According to r²SCAN, Hf3TiGa4Sb4 (space group No. 107) has a volume of 20.7 Å³ per atom.